{"compound": "orthorhombic AuSbSSe", "space_group": "Amm2, orthorhombic", "system": "under 1 GPa", "method": "DFT (PBE)", "N(E) within ~0.2 eV of EF [states/eV per atom]": 0.236, "avg. Fermi velocity vF [10⁵ m/s]": 8.137}
{"compound": "tetragonal LaHgAl3", "space_group": "I4mm, tetragonal", "method": "rev-vdW-DF2", "remark": "doubtful", "N(E) within ~0.2 eV of EF [states/eV per atom]": 0.383}
{"compound": "TiTaSiGe", "space_group": "Pmmm", "system": "-1% biaxial strain in the (010) plane", "method": "revTPSS", "N(E) within ~0.2 eV of EF [states/eV per atom]": 0.456}
{"compound": "trigonal AgSn", "space_group": "P3m1, trigonal", "method": "DFT (PBE)", "remark": "doubtful: it relaxed to a cell whose proportions differ from the given one's by over 8%", "N(E) within ~0.2 eV of EF [states/eV per atom]": 0.479, "avg. Fermi velocity vF [10⁵ m/s]": 7.805}